We ran r2SCAN on C1 Ca1 Sn1 Y2 [P4/mmm] and found that its mean atoms-in-molecules (AIM) charge on Ca is 1.33 e, its mean atoms-in-molecules (AIM) charge on Y is 1.65 e, its mean atoms-in-molecules (AIM) charge on Sn is -2.30 e and its mean atoms-in-molecules (AIM) charge on C is -2.34 e.
When MnRh2O6 [P42/mnm] is calculated with r²SCAN+U, the Fermi-level density of states is 0.18 per eV per atom.